transition-state theory on HSE06-D3(BJ)//r²SCAN+rVV10 predicts that the reaction Mo(cht)(CO)3 → Mo(cht)(CO)2* + CO (Mo(cht)(CO)3 = tricarbonyl(cycloheptatriene)molybdenum) at a full inhibitor layer of (dimethylamino)trimethylsilane (bound by SiMe3(NMe2) + H* → SiC3H9* + C2H7N; 2.8 per nm²), less one molecule per cell, on amorphous SiO2 with 4.1 OH per nm² (1.45 nm² cell, gas at 10 Pa) (remark: not checked against measurements; from a constrained structure, not a true saddle; one patch of a glass that a learned potential made; the slab has a lower form; with estimated vibrations) has an Arrhenius activation energy of the reaction from the adsorbed state at 250 °C of 2.04 eV, a log10 of the first-order rate constant for reaction of the adsorbed species, in s⁻¹, at 250 °C of -6.9, a log10(k_rev/s⁻¹) at 250 °C of 6.0 and a log10 of the reaction probability at 250 °C of -17.9.

transition-state theory on HSE06-D3(BJ)//r²SCAN+rVV10 gives the reaction N-H* + Ru(dmpd)2 → N-Ru(dmpd)* + Hdmpd (Ru(dmpd)2 = bis(2,4-dimethylpentadienyl)ruthenium) at a full inhibitor layer of acetic acid (bound by AcOH + NH2* → C2H3O2* + NH3; 4.3 per nm²), less one molecule per cell, on amorphous Si3N4 with 4.3×10¹⁴ cm⁻² NH2 and 4.3×10¹⁴ cm⁻² NH (1.16 nm² supercell, gas pressure 10 Pa) (remark: not checked against measurements; a spectator ligand has slipped on or left its metal; its edge-sharing tetrahedra may be unusually reactive; one patch of a glass that a learned potential made; the slab has a lower form; with estimated vibrations) an Arrhenius activation energy of the reaction from the adsorbed state at 250 °C of 3.19 eV, a log10 of the first-order rate constant for reaction of the adsorbed species, in s⁻¹, at 250 °C of -17.9, a log10(k_rev/s⁻¹) at 250 °C of 2.9 and a log10 of the reaction probability at 250 °C of -29.5.